Simulation summary

Q: What does MACE-MPA-0 (machine-learned potential) give for SrPbTiSnO₆ (Pmm2) (-3% equibiaxial strain in (001))?
A: The total energy per atom referenced to zero strain is 18.48 meV atom⁻¹ and the mean in-plane stress (negative in compression) is -5.590 GPa.